Calculated properties

SnSiGe2 (space group P3m1), -3% uniaxial strain along [1-100] by PBE → lattice parameter a 4.095 Å, c-axis length 20.61 Å, crystallographic density D<sub>x</sub> 4.768 g/cc, average nearest-neighbor distance ⟨d<sub>NN</sub>⟩ 2.490 Å, smallest first-neighbour distance of silicon 2.419 Å, longest center-to-vertex distance in the Si coordination polyhedron 2.514 Å